amorphous Ga2O3, Ga atom (bonded to 4 O; 3.40 Å from the defect) at interstitial H (charge +1; as a hydroxyl; nearest metals Ga at 2.5 Å, Ga at 2.6 Å, Ga at 2.9 Å, Ga at 3.0 Å and Ga at 3.3 Å) by HSE06 on r2SCAN geometries (remark: such values missed their lab check; a learned potential made the glass) => C_Q (e²qQ/h) of ⁷¹Ga 18.9 MHz
amorphous InGaZnO4, Ga atom (bonded to 5 O at 1.90 to 2.01 Å), pristine, quenched model 4 by LAK on r2SCAN geometries (remark: such values missed their lab check; a learned potential made the glass; the sign means little, as η is near 1) => C_Q (e²qQ/h) of ⁷¹Ga 9.1 MHz
amorphous In-Ga-Zn oxide (In:Ga:Zn = 4:2:3), Ga atom (bonded to 4 O at 1.80 to 1.89 Å) (the higher in coupling of 2 such), defect-free, quenched sample 2 by HSE06 on r2SCAN geometries (remark: such values missed their lab check; a learned potential made the glass) => C_Q (e²qQ/h) of ⁷¹Ga 17.5 MHz
a-In-Ga-O (cation ratio In:Ga = 1:1), Ga atom (bonded to 4 O at 1.83 to 1.89 Å), pristine, quenched model 3 by LAK on r2SCAN geometries (remark: such values missed their lab check; a learned potential made the glass) => C_Q (e²qQ/h) of ⁷¹Ga 18.7 MHz